DFT results

compound	space group	method	magnetic moment [μB per atom]
chalcopyrite cadmium silicon arsenide	-	r²SCAN+rVV10	0.00
Pb2SiO6	C2/c	DFT-r2SCAN	0.00
ordered In0.5Ga0.5N	Pna2_1	r²SCAN+rVV10	0.00
Cu2ZnSiSe2S2	C2	DFT-r2SCAN	0.00